Calculated properties

crystal, symmetry, system, method, remark, result
m-hafnium dioxide, -, "Vac_{O}–Al_{Hf} pair, at the O site with 3 Hf neighbors (average distance 2.08 Å), spin moment 1 μB in the 0 charge state and 0 μB in the -1 charge state, with the -1 charge state in a metastable structure", HSE06 hybrid DFT, such values missed their lab check, "relaxation energy (charge 0, from the geometry of charge -1) 1.10 eV; Huang Rhys factor (charge 0, from the geometry of charge -1) 35; effective phonon energy (charge 0, along the 0/-1 configuration coordinate) 26 meV; relaxation energy (charge -1, from the geometry of charge 0) 0.94 eV; Huang Rhys factor (charge -1, from the geometry of charge 0) 31; effective phonon energy (charge -1, along the 0/-1 configuration coordinate) 24 meV"
"gallium zinc oxide (amorphous, 5 Ga per 1 Zn)", -, "Ga atom (with a share of the trapped electrons; neighbours O at 1.84, 1.92 and 1.95 Å; nearest metal Ga at 2.47 Å; 1.65 Å from the defect) at an O vacancy with one H 2.8 Å away (charge -1; as H on metal; the missing O was bonded to 3 Ga; the metals nearest to the vacant site are Ga at 1.5 Å, Ga at 1.6 Å, Ga at 2.3 Å, Ga at 2.9 Å and Ga at 3.1 Å)", HSE06 on r2SCAN geometries, such values missed their lab check; a learned potential made the glass; metals trap two of the electrons, quadrupole coupling C_Q of ⁷¹Ga -27.2 MHz; field-gradient asymmetry η 0.41
the reaction RuCl2(CO)3* + Al* → RuCl(CO)3* + AlCl* on Al-terminated RuAl(100) precovered with 14.9 Al per nm², -, 1.61 nm² cell, RPBE//rev-vdW-DF2, the surface itself rearranges; the layer is metastable; no saddle was found on the path; the clean surface's cell may differ in width, "energy of the proposed path's top less that on the clean surface, both relative to the gas 0.97 eV"
"In-Ga-Zn oxide (amorphous, 3:1:1 metal atomic ratio)", -, "O atom (bonded to 1 In, 1 Ga and 1 Zn; 2.43 Å from the defect) at interstitial H (charge -1; as H on metal; nearest metals In at 1.8 Å, In at 2.0 Å, Ga at 3.2 Å, Zn at 3.3 Å and Ga at 3.5 Å)", LAK on r2SCAN geometries, such values missed their lab check; a learned potential made the glass; usually not the lowest form at this charge, quadrupole coupling C_Q of ¹⁷O 4.11 MHz
CH₂-bridged OSG (SiCOH) with CH₂ at 25% of the bridging sites (modeled as Si₃₂C₁₆O₄₈H₃₂), -, "reaction Si-C + HBr → Si-Br + H-C of one molecule with one Si-C bond, prior to the molecule's approach to one 1.84 Å bond taken as typical, where the attacked silicon bonds to 3 O and 1 C and the departing carbon to 2 H and 2 Si, making angles of 110°, 110° and 110° with the bond", r2SCAN+rVV10, the glass is a bond-switching model, Bader charge of the attacked Si 3.15 e; Bader charge of the leaving C -1.45 e
CoSi2, Fm-3m, "cleavage through a sheet of Se on Si sites in the (111) plane, fluorite-type structure, 2.05 Se per nm² or 1 per 4 primitive cells of the plane, neutral cell, cut between atomic planes 1.53 Å apart, with Si outermost on both sides", r2SCAN meta-GGA, not checked against measurements, "change in the relaxed work of separation per Se atom (its segregation energy from the crystal to the new surface, negative if it embrittles) -2.36 eV; relative change in the relaxed work of separation (from the pure crystal's) -23.0 %; relaxed work of separation (both faces together) 2.58 J/m²"
HfZrO4, Pc, "La on Zr's site next to W on Hf's site, polar orthorhombic phase, Hf and Zr in alternate (001) planes, charge -1, spin 1, about C1 symmetry, nucleus: Zr with 7 O at 2.04 to 2.25 Å, 3.43 Å from the atom with the most spin", PBEsol on HSE06 geometries, hardly checked against measurements for such a metal; the isotropic part is numerically unsure by about 3 MHz; the isotropic part lacks core polarization, isotropic ⁹¹Zr hyperfine coupling a -6.83 MHz
"hydrogen-passivated (2×1) reconstruction of the germanium (001) surface, outside the reaction site", -, "reaction GeH3CH3(g) → GeH2CH3* + H* (dissociative adsorption) at the two atoms of one dimer (bare Ge and bare Ge), 2.56 nm² surface cell", rev-vdW-DF2//r2SCAN+rVV10, r2SCAN+rVV10 missed its lab check on barriers, activation barrier (from the adsorbed state) 0.68 eV; transition-state energy (relative to the separated reactants) 0.21 eV; reverse barrier 1.71 eV; overall barrier (largest rise from any state to a later one) 0.68 eV